Simulation summary

r2SCAN+U run on ZnScCrO4 (Imma, no. 74) finished: shortest Zn–O bond length = 1.96 angstrom, shortest Cr–O bond length = 2.00 angstrom, shortest Sc–O bond length = 2.08 angstrom